Calculated properties

- GaInAu2 (P2_1/m): r2SCAN meta-GGA C44 40.6 GPa, C55 25.1 GPa, C66 42.5 GPa, C15 13.8 GPa, C25 -0.7 GPa, C35 -2.5 GPa
- IrRh2YC (P4/mmm): r2SCAN meta-GGA C11 301 GPa, C12 176 GPa, C13 164 GPa, C33 416 GPa, C44 86.1 GPa, C66 71.1 GPa
- MoCoB3 (Cmcm): r2SCAN meta-GGA C44 192 GPa, C55 173 GPa, C66 179 GPa
- C14H18MgO6 (P2_1/c): r²SCAN+rVV10 C46 0.3 GPa
- rock-salt ThSb: r²SCAN+rVV10 C11 219 GPa, C12 20.9 GPa, C44 14.1 GPa
- Ti6C5 (C2/m): r2SCAN meta-GGA C11 432 GPa, C12 94.4 GPa, C13 102 GPa, C22 448 GPa, C23 103 GPa, C33 456 GPa
- LiPaAsN (P4/nmm): r2SCAN meta-GGA C11 242 GPa, C12 51.6 GPa, C13 48.4 GPa, C33 121 GPa, C44 55.9 GPa, C66 92.1 GPa
- Co3Mn2Ge (Cmmm): r2SCAN meta-GGA C11 342 GPa, C12 71.0 GPa, C13 135 GPa, C22 330 GPa, C23 121 GPa, C33 276 GPa
- SrGe2O5 (P-1): r2SCAN meta-GGA C11 207 GPa, C12 92.0 GPa, C13 88.1 GPa, C22 224 GPa, C23 85.5 GPa, C33 271 GPa
- C16H26Co2O4P2 (P-1): r²SCAN+rVV10 C45 -1.6 GPa, C46 -0.2 GPa, C56 0.4 GPa
- PdAuSb4 (P21/c): r2SCAN meta-GGA C46 -1.7 GPa
- Sn3CaS4 (Pm): r²SCAN+rVV10 C46 0.2 GPa
- NiVP2O8 (P2_1/m): r²SCAN+U C11 161 GPa, C12 14.3 GPa, C13 68.3 GPa, C22 135 GPa, C23 12.9 GPa, C33 189 GPa
- IrRh3Ca2Si4 (P-4m2): r2SCAN meta-GGA C11 208 GPa, C12 124 GPa, C13 117 GPa, C33 184 GPa, C44 48.4 GPa, C66 70.9 GPa
- W2AgYO8 (P-1): r2SCAN meta-GGA C11 194 GPa, C12 57.4 GPa, C13 105 GPa, C22 116 GPa, C23 54.2 GPa, C33 229 GPa
- α-Zn3BO7P: r2SCAN meta-GGA C46 10.8 GPa
- SnMgSb (Cm): r²SCAN+rVV10 C11 69.0 GPa, C12 36.3 GPa, C13 7.0 GPa, C22 78.8 GPa, C23 15.6 GPa, C33 71.7 GPa
- Hf4Al3 (P6/mmm): r2SCAN meta-GGA C11 271 GPa, C12 49.5 GPa, C13 58.5 GPa, C33 231 GPa, C44 91.2 GPa
- ZrPdAgAl (F-43m): r2SCAN meta-GGA C11 159 GPa, C12 136 GPa, C44 52.0 GPa
- Fe2Ca2N3 (C2/m): r2SCAN meta-GGA C46 8.7 GPa
- C8H6Br2HgN4 (P2_1/c): r²SCAN+rVV10 C44 8.8 GPa, C55 8.3 GPa, C66 1.7 GPa, C15 -0.7 GPa, C25 1.7 GPa, C35 1.9 GPa
- BiSc6P2S3 (C2/m): r2SCAN meta-GGA C44 80.7 GPa, C55 52.5 GPa, C66 51.4 GPa, C15 10.5 GPa, C25 -6.5 GPa, C35 -5.2 GPa
- alluaudite-like NaCo3H2As3O12: r²SCAN+U C46 7.4 GPa
- Ag2PO4 (P-1): r2SCAN meta-GGA C45 -4.5 GPa, C46 1.8 GPa, C56 -0.1 GPa